orthorhombic Nb5 Se1 Zr3 (Cmcm) by r²SCAN -> density 7.77 g/cc, energy above the lowest-energy combination of other phases 94 meV atom⁻¹, cohesion energy 6.01 eV per atom, N(EF) 0.89 per eV per atom